Calculated properties

Q: What does r²SCAN-D4/SMD//B3LYP-D4 give for the scission of the Si-N bond of Si(NH₂)₂F-NHSiH₃ (a Si3N4 model cluster) by OH⁻ in aqueous solution (2 additional explicit H₂O, etchant at 1 mol L⁻¹, associative reaction path) (remark: this method missed its lab check; ωB97M-V's Si-N barriers are far below those from measured etch rates)?
A: The Δ‡G at 25 °C (greatest increase from the reactants or any preceding local minimum) is 46.5 kJ mol⁻¹ and the log10 of the Eyring rate constant per bond (s⁻¹) at 25 °C and 1 M etchant is 4.6.